First-principles data

When LaYN2 [R-3m, no. 166] is calculated with DFT-r2SCAN, the density is 6.40 g cm⁻³, the decomposition energy ΔE_d (compound minus competing phases) is 43 meV per atom and the cohesive energy (E_coh) is 6.10 eV/atom.
When LiLa2P2 [P4/nmm, no. 129] is calculated with DFT-r2SCAN, the density is 4.82 g cm⁻³, the cohesive energy (E_coh) is 4.70 eV/atom and the electronic density of states at the Fermi level N(E_F) is 0.31 per eV per atom.
When CoZnGe [F-43m] is calculated with DFT-r2SCAN, the density is 7.60 g cm⁻³, the cohesive energy (E_coh) is 3.28 eV/atom and the electronic density of states at the Fermi level N(E_F) is 0.697 per eV per atom.
When TlAlAs2O6 [P-3, no. 147] is calculated with r2SCAN+rVV10, the density is 5.62 g cm⁻³, the decomposition energy ΔE_d (compound minus competing phases) is 15 meV per atom and the cohesive energy (E_coh) is 4.74 eV/atom.
We ran DFT-r2SCAN on Cs3CrMn2As3 [Cmme] and found that its density is 4.90 g cm⁻³, its cohesive energy (E_coh) is 2.85 eV/atom and its electronic density of states at the Fermi level N(E_F) is 0.106 per eV per atom.
We ran r2SCAN+U on K2ScCrO4 [R-3m, no. 166] and found that its density is 3.87 g cm⁻³ and its decomposition energy ΔE_d (compound minus competing phases) is 15 meV per atom.
We ran r2SCAN+U on Rb3Cr4F12 [R-3m] and found that its density is 4.07 g cm⁻³ and its decomposition energy ΔE_d (compound minus competing phases) is 45 meV per atom.
We ran DFT-r2SCAN on Zr3O4S2 [P-3m1, no. 164] and found that its density is 4.81 g cm⁻³, its decomposition energy ΔE_d (compound minus competing phases) is 64 meV per atom and its cohesive energy (E_coh) is 6.86 eV/atom.
When Sr2ThTe4 [I-42d, no. 122] is calculated with r2SCAN+rVV10, the density is 6.61 g cm⁻³, the decomposition energy ΔE_d (compound minus competing phases) is 27 meV per atom and the cohesive energy (E_coh) is 4.64 eV/atom.
When LiFeP [P4/nmm, no. 129] is calculated with DFT-PBE, the density is 3.90 g cm⁻³, the decomposition energy ΔE_d (compound minus competing phases) is -46 meV per atom, the cohesive energy (E_coh) is 4.01 eV/atom and the electronic density of states at the Fermi level N(E_F) is 0.41 per eV per atom.
We ran DFT-r2SCAN on NiV4S8 [P-1, no. 2] and found that its density is 3.92 g cm⁻³, its decomposition energy ΔE_d (compound minus competing phases) is 18 meV per atom, its cohesive energy (E_coh) is 4.65 eV/atom and its electronic density of states at the Fermi level N(E_F) is 0.18 per eV per atom.
We ran r2SCAN+U on ZnFeO3 [P-1] and found that its density is 5.58 g cm⁻³ and its decomposition energy ΔE_d (compound minus competing phases) is 106 meV per atom.
We ran r2SCAN+rVV10 on LiCd2InSe4 [I-42m, no. 121] and found that its density is 5.07 g cm⁻³ and its cohesive energy (E_coh) is 3.09 eV/atom.
We ran DFT-r2SCAN on ZnMoO4 (zinc molybdenum oxide) [F-43m, no. 216] and found that its density is 2.45 g cm⁻³ and its cohesive energy (E_coh) is 5.02 eV/atom. When ZnMoO4 (P-1) is measured, the density is 4.34 g/cm³.
When Ac2NiCoO6 [P-3m1, no. 164] is calculated with r2SCAN+U, the density is 9.18 g cm⁻³ and the decomposition energy ΔE_d (compound minus competing phases) is 22 meV per atom.
When CaGeO2(OH)2 [Cc, no. 9] is calculated with r2SCAN+rVV10, the density is 3.60 g cm⁻³, the decomposition energy ΔE_d (compound minus competing phases) is -1 meV per atom and the cohesive energy (E_coh) is 4.82 eV/atom.
We ran r2SCAN+D3 on PtTeSe [P3m1, no. 156] and found that its density is 9.88 g cm⁻³, its decomposition energy ΔE_d (compound minus competing phases) is 14 meV per atom and its electronic density of states at the Fermi level N(E_F) is 0.30 per eV per atom.
When NiTeO3 [Pnma] is calculated with DFT-r2SCAN, the density is 6.71 g cm⁻³, the decomposition energy ΔE_d (compound minus competing phases) is 44 meV per atom and the cohesive energy (E_coh) is 4.18 eV/atom.
We ran DFT-r2SCAN on NaScZrS4 [P21/m, no. 11] and found that its density is 2.99 g cm⁻³, its decomposition energy ΔE_d (compound minus competing phases) is 0 meV per atom and its cohesive energy (E_coh) is 5.15 eV/atom.
We ran DFT-PBEsol on NaMgF3 [Pm-3m] and found that its density is 2.90 g cm⁻³. In experiments on NaMgF3 (neighborite, Pnma), the density is 3.058 g/cm³ (X-ray density).
When L10 FePt [P4/mmm] is calculated with DFT-PBE, the density is 14.86 g cm⁻³, the decomposition energy ΔE_d (compound minus competing phases) is -51 meV per atom, the cohesive energy (E_coh) is 5.46 eV/atom and the electronic density of states at the Fermi level N(E_F) is 0.66 per eV per atom. Experimentally, FePt (tetraferroplatinum, tetragonal, P4/mmm) has a density of 15.16 g/cm³.
When BOF (boron fluoride oxide) [Pca21, no. 29] is calculated with DFT-r2SCAN, the density is 2.65 g cm⁻³, the decomposition energy ΔE_d (compound minus competing phases) is -16 meV per atom and the cohesive energy (E_coh) is 6.06 eV/atom.
We ran DFT-r2SCAN on Na2W5O15 [I4mm, no. 107] (without spin polarization) and found that its density is 6.91 g cm⁻³, its cohesive energy (E_coh) is 6.09 eV/atom and its electronic density of states at the Fermi level N(E_F) is 0.106 per eV per atom.
When PbCoCl4 [I-42d, no. 122] is calculated with r2SCAN+U+rVV10, the density is 4.15 g cm⁻³ and the decomposition energy ΔE_d (compound minus competing phases) is 67 meV per atom.
When CaYScO4 [P4122] is calculated with r2SCAN+U, the density is 3.89 g cm⁻³.
We ran DFT-PBE on BaTeO3 (barium tellurite) [P213, no. 198] and found that its density is 4.94 g cm⁻³, its decomposition energy ΔE_d (compound minus competing phases) is 22 meV per atom and its cohesive energy (E_coh) is 4.64 eV/atom.
We ran r2SCAN+rVV10 on InO(OH) (indium oxide hydroxide) [P213, no. 198] and found that its density is 6.50 g cm⁻³, its decomposition energy ΔE_d (compound minus competing phases) is 29 meV per atom and its cohesive energy (E_coh) is 4.27 eV/atom. When InO(OH) (Pmn21) is measured, the density is 6.25 g/cm³ (X-ray density).
When NaLiSiF6 [P-31c, no. 163] is calculated with DFT-PBE, the density is 2.65 g cm⁻³, the decomposition energy ΔE_d (compound minus competing phases) is -7 meV per atom and the cohesive energy (E_coh) is 4.69 eV/atom.
We ran DFT-r2SCAN on RbLaEuF6 [P-6, no. 174] and found that its density is 5.74 g cm⁻³, its decomposition energy ΔE_d (compound minus competing phases) is 3 meV per atom and its cohesive energy (E_coh) is 5.38 eV/atom.
We ran DFT-r2SCAN on AcTaO4 [I41/a] and found that its density is 8.54 g cm⁻³, its decomposition energy ΔE_d (compound minus competing phases) is 25 meV per atom and its cohesive energy (E_coh) is 7.31 eV/atom.
When CsBaNpZrO6 [P4/nmm, no. 129] is calculated with DFT-r2SCAN, the density is 7.30 g cm⁻³, the decomposition energy ΔE_d (compound minus competing phases) is 120 meV per atom and the cohesive energy (E_coh) is 6.16 eV/atom.
We ran DFT-r2SCAN on CsPbO(CO3) [Pm, no. 6] and found that its density is 5.62 g cm⁻³, its decomposition energy ΔE_d (compound minus competing phases) is 62 meV per atom and its cohesive energy (E_coh) is 4.70 eV/atom.